Computed values

Mg5STe4 (R3m); HSE06; computed E_g 2.7 eV
Ga2In5N7 (I-4m2); HSE06; computed E_g 1.0 eV
YZrCu2 (Fm-3m); HISS; computed E_g 0.0 eV
AgAlGa2Y (I-4m2); PBEsol; computed E_g 0.0 eV
zinc-blende BP, uniaxially strained by -2% along [110]; PBEsol; computed E_g 0.9 eV; vs experiment: unstrained BP (adamantine, F-43m): band gap = 2.0 eV (300 K)
CaCdPt2Y (C2); PBEsol; computed E_g 0.0 eV
MgCdCu (P4/nmm), on the lattice of MgAgCu; HISS+SOC; computed E_g 0.0 eV
Mo2S5Te3Ti2 (P3m1); HSE12s; computed E_g 0.0 eV